First-principles data

Formula & Space group & Functional & Smallest vertical gap relative to the band gap Eg, both from DD-r2SCANH [eV] \\
\hline
Al2CO & Pmc21, orthorhombic & DD-r2SCANH & 0.03 \\
GaO & Imm2, orthorhombic & DD-r2SCANH with spin-orbit coupling & 0.00 \\
Ga3SiAsTeSe2 & P3m1, trigonal & DD-r2SCANH with spin-orbit coupling & 0.26 \\
CuZnAuI4 & I-4 & DD-r2SCANH with spin-orbit coupling & 0.00 \\
ordered Mg0.4Hg0.2Zn0.4Se & I-4m2, tetragonal & DD-r2SCANH with spin-orbit coupling & 0.00 \\
Ga3Mo4Se10S & P3, trigonal & DD-r2SCANH with spin-orbit coupling & 0.25 \\
ordered Hg0.5Cd0.5CO3 & R-3, rhombohedral & DD-r2SCANH with spin-orbit coupling & 0.65 \\
CaAlB3O7 & Pc, monoclinic & DD-r2SCANH & 0.29 \\